α-diiron trioxide in R-3c, rhombohedral; r2SCAN+U; bulk modulus B: 215 GPa [observed: bulk modulus 225 GPa (hematite (corundum), 298 K, isothermal, K' fixed at 4)]
orthorhombic barium zinc silicide Ba2ZnSi3 in Fmmm, orthorhombic; r²SCAN; E_f: -0.50 eV atom⁻¹